Calculated properties

Ba3La3YO9 in R3, No. 146 by SevenNet-l3i5 (machine-learned potential) → bulk modulus 89 GPa
Cs2K2CdAsP in R3m, No. 160 by DFT-HSE06 → bulk modulus 14 GPa
Fe5CoRh2 in I4/mmm, No. 139 by DFT (LDA) → bulk modulus 231 GPa
TaMoS2Te2 in Pm, No. 6 by rVV10 → bulk modulus 40 GPa
La3P2 in R-3m, No. 166 by DFT-PBEsol → bulk modulus 36 GPa
ordered BaMgSi0.75Ge0.25 in Pm, No. 6 by DFT-r2SCAN → bulk modulus 35 GPa
Cs2SnCl6 in P-3m1, No. 164 by PET-MAD-S 1.6+D3(BJ) (machine-learned potential) → bulk modulus 15 GPa
Co6Mg3AlSi2 in Immm by SevenNet-l3i5 (machine-learned potential) → bulk modulus 150 GPa
Pd3Al in I4/mcm, No. 140 by EAM (force field) (remark: doubtful) → bulk modulus 153 GPa
Zr4Ta2SiC4 in C2/m, No. 12 by DFT-r2SCAN → bulk modulus 182 GPa
ordered SnNi2Se0.5S2.5 in Cm, No. 8 by DFT-PBEsol → bulk modulus 70 GPa
RbLi2AcSb2 in C2/m, No. 12 by DFT-HSE06 → bulk modulus 25 GPa
ordered Sr2PCl0.5Br0.5 in P2/m, No. 10 by DFT (LDA) → bulk modulus 39 GPa
Sr6Se2TeS3 in Cm, No. 8 by PET-OMAD-S (machine-learned potential) → bulk modulus 46 GPa
RbAgHgSe2 in I-4m2 by DFT-r2SCAN → bulk modulus 27 GPa
Y2VAsO8 in I-4, No. 82 by PET-MAD-S 1.6 (machine-learned potential) → bulk modulus 152 GPa
ordered Ga0.2Al0.8P0.2Sb0.8 in Imm2, No. 44 by DFT-PBEsol → bulk modulus 57 GPa
TiFeCuAl in F-43m by DFT-PBEsol → bulk modulus 175 GPa
Ca2Pd6Sb in C2/m, No. 12 by DFT-PBEsol → bulk modulus 113 GPa
Zr3Pd2Al in P4/mmm, No. 123 by DFT-PBEsol → bulk modulus 133 GPa
MgPtIn in F-43m, No. 216 by DFT-r2SCAN → bulk modulus 92 GPa
NaSnF2Br in P2_1/m, No. 11 by PET-MAD-S 1.6 (machine-learned potential) → bulk modulus 26 GPa
Ca2LaTaO6 in C2/m by SevenNet-0 (machine-learned potential) → bulk modulus 124 GPa
Ti5As2S in Pbam, No. 55 by PET-MAD-S 1.6 (machine-learned potential) → bulk modulus 137 GPa
In5Ga2As7 in R3m by PET-OMat-S (machine-learned potential) → bulk modulus 51 GPa
TiAlBrCl5 in P1, No. 1 by MACE-MPA-0 (machine-learned potential) → bulk modulus 27 GPa
Sc4GeBiTe2 in P2/m by DFT-HSE06 → bulk modulus 70 GPa
NbMo4 in I4/m, No. 87 by PET-OMat-S (machine-learned potential) → bulk modulus 234 GPa
Y6RhZn5 in Cmmm, No. 65 by DFT-PBEsol → bulk modulus 74 GPa
InSe2 in C2/m, No. 12 by r2SCAN+D3(BJ) → bulk modulus 33 GPa
In2Ti2O7 in C2/m, No. 12 by DFT-PBEsol → bulk modulus 135 GPa
Mg4Hf4CuAg3Zn4 in P-43m, No. 215 by PET-OMat-S (machine-learned potential) → bulk modulus 90 GPa